formula & space group & method & energetic preference for ferromagnetism over the lowest-lying alternative ordering [meV per magnetic atom] \\
\hline
zinc iron oxide (ZnFe₃O₄) & P4₂/mmc & r2SCAN+U & -47 \\